{"compound": "MoO2Cl on the Mo/Si-terminated (110) surface of tetragonal MoSi2", "method": "detailed balance with unit sticking on rev-vdW-DF2", "remark": "this method missed its lab check on binding energies", "base-10 logarithm of the desorption rate constant in s⁻¹ at 200 °C": -28.2, "base-10 logarithm of the desorption rate constant in s⁻¹ at 300 °C": -20.1, "base-10 logarithm of the desorption rate constant in s⁻¹ at 400 °C": -14.4}
{"compound": "BI3/Mo(321) adsorption system", "method": "detailed balance with unit sticking on rev-vdW-DF2", "remark": "this method missed its lab check on binding energies; an adsorbate has partly split; some starts fell apart, so it may be short-lived", "base-10 logarithm of the desorption rate constant in s⁻¹ at 200 °C": -8.3, "base-10 logarithm of the desorption rate constant in s⁻¹ at 300 °C": -4.1, "base-10 logarithm of the desorption rate constant in s⁻¹ at 400 °C": -1.2}
{"compound": "EtCpH adsorbed on Ru(10-15)", "system": "EtCpH: 1-ethylcyclopentadiene", "method": "detailed balance with unit sticking on r2SCAN+rVV10//rev-vdW-DF2", "remark": "the same calculation in rev-vdW-DF2 missed its lab check on binding energies", "base-10 logarithm of the desorption rate constant in s⁻¹ at 200 °C": -18.0, "base-10 logarithm of the desorption rate constant in s⁻¹ at 300 °C": -11.6, "base-10 logarithm of the desorption rate constant in s⁻¹ at 400 °C": -7.1}
{"compound": "CH3F/Rh(211) adsorption system", "method": "detailed balance with unit sticking on rev-vdW-DF2", "remark": "this method missed its lab check on binding energies", "base-10 logarithm of the desorption rate constant in s⁻¹ at 200 °C": 11.2, "base-10 logarithm of the desorption rate constant in s⁻¹ at 300 °C": 11.6, "base-10 logarithm of the desorption rate constant in s⁻¹ at 400 °C": 11.9}
{"compound": "SiH2F2 adsorbed on Si/Ti-terminated C54-TiSi2(131) (axes a < b < c)", "method": "detailed balance with unit sticking on optB88-vdW//rev-vdW-DF2", "remark": "the same calculation in rev-vdW-DF2 missed its lab check on binding energies; some starts fell apart, so it may be short-lived", "base-10 logarithm of the desorption rate constant in s⁻¹ at 200 °C": 4.6, "base-10 logarithm of the desorption rate constant in s⁻¹ at 300 °C": 6.7, "base-10 logarithm of the desorption rate constant in s⁻¹ at 400 °C": 8.1}